Calculated properties

Q: What does rev-vdW-DF2//r2SCAN+rVV10 give for the reaction O(surface) + Cl2(g) → 2 Cl(surface) + 1/2 O2(g) on Cl-substituted anatase TiO2(101), with 1.7 O/nm² of the initially bare surface replaced by 2 Cl per O (1.16 nm^2 surface supercell) (remark: not checked against measurements)?
A: The coverage-averaged reaction energy, 0 → this coverage is -0.16 eV.

Task: estimate the PBE0-D3(BJ) result for the gas-phase reaction Rh(hfac)(C2H4)2 + H2 → RhH(C2H4)2 + Hhfac (hfac: hexafluoroacetylacetonato) (remark: not checked against measurements).
Answer: ΔrH(298 K) 139.0 kJ mol⁻¹ and entropy of reaction, ΔS_rxn (T = 298 K, P = 1 bar) 91 J/(mol K)

Task: estimate the PBE0-D3(BJ) result for the gas-phase reaction TiCl3(NEtMe) → TiCl2(NEtMe) + Cl.
Answer: bond strength as the dissociation enthalpy at T = 298 K 399.2 kJ mol⁻¹ and entropy of reaction, ΔS_rxn (T = 298 K, P = 1 bar) 145 J/(mol K)

Task: estimate the a mean-field microkinetic model on r2SCAN+rVV10//rev-vdW-DF2 (worse than guessing on published processes) result for thermal ALD of Ru on Ru(0001) from Ru(Me-amd)2(CO)2, then HI, then H2 (doses: 10 Pa for 2 s then 100 Pa for 10 s then 100 Pa for 10 s, with 5 s purges, Me-amd: N,N'-dimethylacetamidinate) (remark: this model missed its lab check; the model has no sink for the precursor's carbon, so any that stays limits growth; no growth of Ru, with solid C favoured; that may be false, as this functional puts deposition too far uphill).
Answer: net areal density of Ru atoms added per cycle at 100 °C 0.00 atoms/nm²